Calculated properties

Substitutional Ba on the W site in tungstenite (tungsten disulfide) in P6_3/mmc, #194 was studied in r2SCAN+rVV10 (remark: this charge state isn't settled), where its net atomic charge of Ba from Bader analysis, defect charge state 0 equals 1.18 e, its net atomic charge of Ba from Bader analysis, defect charge state -2 equals 1.10 e and its net atomic charge of Ba from Bader analysis, defect charge state -3 equals 1.07 e.

Within B2GP-PLYP-D3(BJ)//ωB97X-D3(BJ), the gas-phase dissociative ionization e⁻ + WO2(OMe) → WO2 + OCH3⁺ (rearranged) + 2 e⁻ (remark: not checked against measurements) is found to have an Eth (thermochemical, 0 K) of 12.15 eV.

Within r2SCAN + one-dimensional multiphonon theory with HSE06 coupling, a La vacancy defect in A-type lanthanum oxide (net spin 1 μB at charge 0 and 0 μB at charge -1, in a metastable form at charge 0) (remark: the same atoms are lower as another defect; the host also self-traps holes; from an extrapolated curve; other routes probably dominate; near or past the s-wave limit, so it only shows fast capture; such values missed their lab check badly, and real capture can be far faster) is found to have a hole capture cross section by direct multiphonon emission at 300 K for the defect in charge state -1 of 7.8e-16 cm².

a layer of NH adsorbed on the silicon-terminated (021) face of ZrSi2 (indexed with c < a < b) (0.92 nm² cell) was studied in rev-vdW-DF2 (remark: not checked against measurements; the surface itself rearranges; at best metastable in rev-vdW-DF2), where its mean formation energy per adsorbate at 18.6 per nm², against NH3(g) and H2(g) equals -0.13 eV.

Oxygen interstitial at the 60-degree dislocation with a 1/2⟨110⟩ Burgers vector in rhodium in Fm-3m, #225 (Burgers vector 1/2⟨110⟩, line along ⟨110⟩, glide plane (111), one defect per 8.0 Å of line) was studied in RPBE on PBEsol geometries (remark: the same calculation in r2SCAN missed its lab check in other metals), where its defect–dislocation binding energy, positive for attraction equals 1.23 eV.

A Na interstitial defect in beta-gallium oxide (with the pure elements as reservoirs) was studied in rev-vdW-DF2 with HSE06 band edges (remark: a lower state may be missing; not checked against measurements), where its defect formation energy at mid-gap equals 0.40 eV and its defect charge state q (EF at midgap) equals 1 e.

The substitutional-interstitial Mo-H pair (Mo on the Cu site) in copper in Fm-3m, #225 (108-site supercell, 1.87 Å apart, sharing 4 host neighbours, H beside 5 Cu) was studied in r²SCAN, where its relaxation volume change ΔV_rel on pairing equals 0.4 Å3, its largest displacement among the host lattice atoms equals 0.08 Å, its q_Bader(Mo) equals 0.57 e, its minimum Mo-Cu distance equals 2.56 Å, its off-center displacement of Mo equals 0.05 Å and its q_Bader(H) equals -0.33 e.

Within PBE0-D3(BJ)//ωB97X-D3(BJ), the gas-phase dissociative ionization e⁻ + GaMeF2 → GaF2 + CH3⁺ + 2 e⁻ (remark: not checked against measurements) is found to have an Eth (thermochemical, 0 K) of 13.22 eV.

A free-standing 1.87 nm thick (101) film of CuAl2 in I4/mcm (30 atomic layers, both faces Al-terminated and cut 0.34 Å above the next Cu layer, 300 K, current along [1-1-1]) was studied in PBEsol on rescaled r2SCAN geometries (remark: not checked against measurements), where its ballistic electrical conductance per unit transverse length equals 15.2 G₀/nm, its ballistic conductance per unit cross-sectional area equals 0.626 ×10¹⁵ S/m², its ballistic conductance per unit area relative to bulk equals 0.636 and its σ/σ_bulk (same constant τ) equals 0.398.

An As interstitial defect in α-bismuth telluride (with the pure elements as reservoirs) was studied in HSE06 (remark: a lower state may be missing; not checked against measurements), where its defect formation energy at mid-gap equals 1.76 eV, its defect charge state q (EF at midgap) equals 3 e, its defect formation energy of the +3 charge state for EF at the valence band edge equals 0.51 eV and its defect formation energy of the -1 charge state for EF at the valence band edge equals 2.50 eV.

Within r²SCAN, N on O's site in amorphous In-Zn oxide (In:Zn = 2:1) (at an O site originally bonded to Zn at 1.87 Å, In at 2.04 Å, Zn at 2.05 Å) (remark: a learned potential made the glass; not checked against measurements, and a related check on crystals missed; one site in one model; in a larger cell the conduction band may take its electrons) is found to have a trap level Et − Ev (1+/1−) of 0.73 eV.

gaseous TiI⁺ (triplet, cation of: titanium monoiodide) was studied in B2GP-PLYP-D3(BJ)//ωB97X-D3(BJ) (remark: the singlet is spin-contaminated, so the true gap is probably about twice this), where its electronic energy of the singlet state with respect to the triplet state equals 0.48 eV.

gaseous MoI was studied in PBE0-D3(BJ), where its electric dipole moment equals 4.84 D, its HOMO eigenvalue equals -6.05 eV, its calculated ΔE_HOMO-LUMO equals 3.24 eV, its zero-point vibrational energy (ZPVE) equals 1.3 kJ/mol, its standard molar entropy at 298 K equals 278 J/(mol K) and its wavenumber of the strongest IR-active mode in the harmonic approximation equals 214 cm^-1.

Within PBE0-D3(BJ), the gas-phase reaction Ir(C5Me5)(C2H4)2 → Ir(C5Me5)(C2H4) + C2H4 is found to have an initial-state Ir-C bond length for the ligand that is lost of 2.106 Å, a total Wiberg-Mayer bond order to the dissociating ligand of 1.14, a total Bader charge of the departing ligand in the reactant complex of -0.23 e and an electronic bond dissociation energy without fragment relaxation of 347 kJ/mol.

the gas-phase reaction SnH3(hmds) → SnH3 + hmds (hmds: bis(trimethylsilyl)amido) was studied in a collision-limit estimate on PBE0-D3(BJ) (remark: not checked against measurements), where its upper-bound log10 k(p→∞) at 200 °C, with k in s⁻¹ equals -16.0, its upper-bound log10 k(p→∞) at 300 °C, with k in s⁻¹ equals -9.8 and its upper-bound log10 k(p→∞) at 400 °C, with k in s⁻¹ equals -5.5.

Within PBE0-D3(BJ)//ωB97X-D3(BJ), the gas-phase dissociation AlH3(NHMe2) → AlH2(NHMe2) + H (remark: not checked against measurements) is found to have a dissociation energy at 0 K of 3.53 eV.

Within PBE0-D3(BJ), the gas-phase reaction BBr3(C2H4) → BBr3 + C2H4 (remark: this method missed its lab check; a ligand is only loosely held) is found to have a DH_298 (bond dissociation enthalpy) of 6.9 kJ/mol and a ΔS_rxn at 298 K and 1 bar of 106 J/(mol K).

Within LC-ωPBE-D3(BJ)/SMD//B3LYP-D4 with no outer waters, the formation of [Al(C2O4)2(H2O)2]⁻ from [Al(C2O4)(H2O)4]⁺ and C2O4²⁻ in aqueous solution with release of 2 H2O (ligand, in any protonation state: oxalate) (remark: the same calculation in ωB97M-V/SMD missed its lab check; the method's mean absolute error on like measurements is 8.8 log units) is found to have a log10 K_assoc at T = 25 °C of 20.7.

Within PBE0-D3(BJ)//ωB97X-D3(BJ), the gas-phase dissociation RhMeF → RhMe + F (remark: not checked against measurements; a ground state's spin is unsure) is found to have a dissociation energy at 0 K of 3.72 eV.

O⁺ fragment ion production via e⁻ + CCl3O → CCl3 + O⁺ + 2e⁻ in the gas phase (parent molecule: trichloromethoxy radical) was studied in r2SCAN-D4//ωB97X-D3(BJ) (remark: not checked against measurements), where its Eth (thermochemical, 0 K) equals 17.46 eV.

Within r2SCAN+rVV10, a polar o-phase (Pca21) Hf0.5Zr0.5O2 (111) film with 5 layers of metal ions and vacuum on both sides (polar axis c, Hf and Zr in alternate planes, with 4 HF taken up on each face per 45 Å² cell) (remark: not checked against measurements) is found to have a deviation of the cation interplanar spacing d_1,2 from its bulk value (planes indexed from the surface with positive polarization charge) of 0.5 %, a deviation of the cation interplanar spacing d_2,3 from its bulk value (planes indexed from the surface with positive polarization charge) of 0.7 %, a deviation of the cation interplanar spacing d_3,4 from its bulk value (planes indexed from the surface with positive polarization charge) of 0.6 % and a deviation of the cation interplanar spacing d_4,5 from its bulk value (planes indexed from the surface with positive polarization charge) of 0.2 %.

The reaction O-H* + HfCp(NMe2)3 → O-Hf(C5H5)(NMe2)2* + HNMe2 (HfCp(NMe2)3 = (cyclopentadienyl)tris(dimethylamido)hafnium) at a full inhibitor layer of trimethoxy(phenyl)silane (bound by SiPh(OMe)3 + H* → SiC8H11O2* + CH4O; 2.1 per nm²) on OH-terminated amorphous SiO2 (4.1 OH nm⁻²) (1.45 nm² cell, gas at 10 Pa) was studied in transition-state theory on r2SCAN+rVV10 (remark: not checked against measurements; an unconfirmed saddle; one patch of a glass that a learned potential made; the slab has a lower form; with estimated vibrations), where its Arrhenius Ea of the reaction from the adsorbed state at 250 °C equals 0.98 eV, its log10 of the attempt frequency for reaction from the adsorbed state in s⁻¹ at 250 °C equals 8.6, its log10 k_fwd (k_fwd in s⁻¹, adsorbed reactant) at 250 °C equals -0.8, its log10 kr (reverse reaction, kr in s⁻¹) at 250 °C equals 9.7 and its log10 of the reaction probability per surface collision at 250 °C equals -13.5.

Within r2SCAN on r2SCAN+rVV10 geometries, a surface Si atom (bonded to 3 Si, and to Hf of the adsorbate; 0.2 Å above the adsorbate-free surface's top heavy atom) beside the adsorbed product of the step Si-H* + Hf(NEtMe)4 → Si-Hf(NEtMe)3* + HNEtMe on Si(100)-(2×1), with one H on each dimer atom (coverage 0.85 per nm²) (remark: the product may have lower forms) is found to have a ground-state Bader charge of Si of -0.22 e and a Bader charge on core-ionised Si, counting the hole's positive charge of -1.36 e.

*SiHCl → *SiCl + *H on the Co/Si-terminated CoSi(100) facet was studied in rev-vdW-DF2 (remark: this method missed its lab check), where its forward activation barrier from the adsorbed reactant equals 0.26 eV.